Computed values

We ran r2SCAN on CuAu4 [C2/m] and found that its reflectance (450 nm) is 49 %, its reflectance (550 nm) is 62 %, its reflectance (633 nm) is 74 % and its reflectance (650 nm) is 78 %.
When orthorhombic RbMg2Cl5 [#63] is calculated with HSE06, the theoretical least direct gap is 6.13 eV and the theoretical band gap with spin-orbit coupling is 6.10 eV.
When tetragonal Ti12PdZn3 [#123] is calculated with r2SCAN, the states at the Fermi level per eV per atom of its element (Ti 3d) is 1.04, the states at the Fermi level per eV per atom of its element (Pd 4d) is 0.26 and the states at the Fermi level per eV per atom of its element (Zn 3d) is 0.022.
When Ba3Au4In4 [I-43m] is calculated with r2SCAN, the theoretical band gap with spin-orbit coupling is 0.00 eV.
We ran r²SCAN+U+rVV10 on triclinic CsRb2WCl8 [#2] and found that its electron mass (at 3° from b) is 1.6 m_e and its electron mass (at 5° from the normal to the bc plane) is 11 m_e.
When hexagonal LaPt3Ga2 [#191] is calculated with r2SCAN, the interband ε2 (3 eV) is 6.7 and the interband ε2 (5 eV) is 12.
When Pb2ThCl8 [Cm] is calculated with r²SCAN+rVV10, the theoretical least direct gap is 3.64 eV and the theoretical band gap with spin-orbit coupling is 3.10 eV.
When orthorhombic ordered CdSe0.25S0.75 [#31] is calculated with r²SCAN+rVV10, the electrons per atom (filled shells, Cd 4d) is 10, the band centre from the valence band top (filled shells, Cd 4d) is -7.64 eV, the electrons per atom (filled shells, Se 4p) is 5.2, the band centre from the valence band top (filled shells, Se 4p) is -1.74 eV, the electrons per atom (filled shells, S 3p) is 5.2 and the band centre from the valence band top (filled shells, S 3p) is -2.12 eV.